Formula, Space group, Theory, Magnetization M [μB per atom]
MgIn, Pm-3m, r2SCAN meta-GGA, 0.0
bismuth triiodide (BiI3), "Imm2, orthorhombic", r2SCAN+rVV10, 0.0